Computed values

HfGe2 in Cmcm | r²SCAN | permittivity at 633 nm (ε1) 5.6 | permittivity at 633 nm (ε2) 27
AlCa₂Rh₂Zn in Ibam, No. 72 | r²SCAN | mean Bader basin volume (Ca) 14.9 Å³ | mean Bader basin volume (Rh) 33.7 Å³ | mean Bader basin volume (Zn) 15.2 Å³ | mean Bader basin volume (Al) 7.7 Å³
In₂LaZn₉ in R-3m, No. 166 | r²SCAN | permittivity at 633 nm (ε1) -24 | permittivity at 633 nm (ε2) 32
F₅H₈N₂V in Pnma, No. 62 | r2SCAN+U+rVV10 | electrons per atom (filled shells, F 2p) 5.7 | band centre from the valence band top (filled shells, F 2p) -4.56 eV